First-principles data

Calculations on the stepwise complex formation [RuF5(H2O)]⁻ + F⁻ ⇌ [RuF6]²⁻ + H2O in water with PBE0-D3(BJ)/SMD//B3LYP-D4 with no outer waters (remark: the same calculation in ωB97M-V/SMD missed its lab check; the method's mean absolute error on like measurements is 8.8 log units) yield a log K for binding at 25 °C of 13.5.
With PBE0-D3(BJ)/SMD//B3LYP-D4 with no outer waters, we obtain for the reaction [Ru(C3H4N2)(H2O)5]³⁺ + C3H4N2 ⇌ [Ru(C3H4N2)2(H2O)4]³⁺ + H2O in aqueous solution (ligand, in any protonation state: imidazole) (remark: the same calculation in ωB97M-V/SMD missed its lab check; the method's mean absolute error on like measurements is 8.8 log units) a log K for binding at 25 °C of 12.2.
With r²SCAN-D4/SMD//B3LYP-D4 with no outer waters, we obtain for the reaction [Co(H2O)6]³⁺ + NH3 ⇌ [Co(NH3)(H2O)5]³⁺ + H2O in aqueous solution (remark: the same calculation in ωB97M-V/SMD missed its lab check; the method's mean absolute error on like measurements is 8.8 log units) a log K for binding at 25 °C of 12.0.
Calculations on the complexation reaction [BiCl2(H2O)6]⁺ + Cl⁻ → [BiCl3(H2O)3] + 3 H2O in water with r²SCAN-D4/SMD//B3LYP-D4 with no outer waters (remark: the same calculation in ωB97M-V/SMD missed its lab check; the method's mean absolute error on like measurements is 8.8 log units) yield a log K for binding at 25 °C of 10.7.
With DLPNO-CCSD(T)/CBS//B3LYP-D4 plus ωB97M-V/SMD solvation with no outer waters, we obtain for [Zn(H2O)6]²⁺ + CH5N ⇌ [Zn(CH5N)(H2O)5]²⁺ + H2O in water (ligand, in any protonation state: methylamine) (remark: the same calculation in ωB97M-V/SMD missed its lab check; the method's mean absolute error on like measurements is 9.5 log units) a log K for binding at 25 °C of 3.8.
With PBE0-D3(BJ)/SMD//B3LYP-D4 with 12 explicit outer waters, we obtain for the formation of [Cu(C6H5O7)(H2O)3]⁻ from [Cu(H2O)6]²⁺ and C6H5O7³⁻ with release of 3 H2O in aqueous solution (ligand, in any protonation state: citrate) (remark: the same calculation in ωB97M-V/SMD missed its lab check; the method's mean absolute error on like measurements is 2.2 log units) a log K for binding at 25 °C of 15.9.
With ωB97M-V/C-PCM//B3LYP-D4 with no outer waters, we obtain for the reaction [Ga(H2O)6]³⁺ + HO2⁻ ⇌ [Ga(HO2)(H2O)5]²⁺ + H2O in aqueous solution (ligand, in any protonation state: peroxide) (remark: the same calculation in ωB97M-V/SMD missed its lab check) a log K for binding at 25 °C of 31.9.
Calculations on the aqueous-phase complex formation step [ZnF(H2O)5]⁺ + F⁻ ⇄ [ZnF2(H2O)4] + H2O with PBE0-D3(BJ)/SMD//B3LYP-D4 with no outer waters (remark: the same calculation in ωB97M-V/SMD missed its lab check; the method's mean absolute error on like measurements is 8.8 log units) yield a log K for binding at 25 °C of 11.2.
Calculations on the formation of [Cu(C6H5N3)(H2O)2]⁺ from [Cu(H2O)4]⁺ and C6H5N3 in water with loss of 2 H2O (ligand, in any protonation state: benzotriazole) with ωB97M-V/SMD//B3LYP-D4 with 12 explicit outer waters plus a DLPNO-CCSD(T) correction found without them (remark: the same calculation in ωB97M-V/SMD missed its lab check; the method's mean absolute error on like measurements is 2.3 log units) yield a log K for binding at 25 °C of 6.2.
Calculations on the reaction [Ba(H2O)9]²⁺ + C4H4O6²⁻ ⇌ [Ba(C4H4O6)(H2O)7] + 2 H2O in aqueous solution (ligand, in any protonation state: L-tartrate) with LC-ωPBE-D3(BJ)/SMD//B3LYP-D4 with no outer waters (remark: the same calculation in ωB97M-V/SMD missed its lab check; the method's mean absolute error on like measurements is 8.8 log units) yield a log K for binding at 25 °C of 2.0.
With ωB97M-V/SMD//B3LYP-D4 with no outer waters, we obtain for the reaction [SnF(H2O)5]³⁺ + F⁻ ⇌ [SnF2(H2O)4]²⁺ + H2O in aqueous solution (remark: this method missed its lab check; the method's mean absolute error on like measurements is 8.1 log units) a log K for binding at 25 °C of 29.1 and a Δ_rG⦵(25 °C) of -166.0 kJ/mol.
With PBE0-D3(BJ)/SMD//B3LYP-D4 with 12 explicit outer waters, we obtain for the reaction [Bi(HO2)2(H2O)4]⁺ + HO2⁻ ⇌ [Bi(HO2)2(H2O2)(OH)(H2O)] + 2 H2O in aqueous solution (ligand, in any protonation state: peroxide) (remark: the same calculation in ωB97M-V/SMD missed its lab check; the method's mean absolute error on like measurements is 2.2 log units) a log K for binding at 25 °C of 7.2.